DFT results

r²SCAN predicts that MgCd3S4 in P-43m (-2.4% biaxial strain in the (001) plane) has a lowest zone-center optical phonon frequency (negative if imaginary) of 52.03 cm⁻¹. PET-OMat-S (machine-learned potential) predicts that Pd5AgSe in P4/mmm has a lowest zone-center optical phonon frequency (negative if imaginary) of 78.08 cm⁻¹. r²SCAN predicts that bismuth oxide (Bi2O3) in Fdd2 (remark: doubtful: it relaxed to a cell whose proportions differ from the given one's by over 8%) has a lowest zone-center optical phonon frequency (negative if imaginary) of 14.44 cm⁻¹, an average ε∞ of 3.968 and a n∞ (orientational average) of 1.992. When Bi2O3 (P21/c) is measured, the refractive index is 2.48 (at 580 nm). MACE-MPA-0+D3(BJ) (machine-learned potential) gives K2CuIrH6 in P-3m1 (-0.5% biaxial strain in the (0001) plane) a lowest zone-center optical phonon frequency (negative if imaginary) of -58.94 cm⁻¹.